When CoThF6 (space group #148) is calculated with r2SCAN+U, the heat of formation is -3.57 eV per atom.
When Ce2AgBr8 (space group #12) is calculated with r2SCAN+rVV10, the band center ε_4p − E_F of occupied Br states is -2.58 eV.
When Hf4AgIn3 (space group #139) is calculated with r²SCAN, the V/N is 20.8 Å³/atom.
When Cu6GaSn (space group P-6m2) is calculated with r²SCAN, the C11 is 188 GPa, the C12 is 105 GPa, the C13 is 102 GPa, the C33 is 231 GPa and the C44 is 54.1 GPa.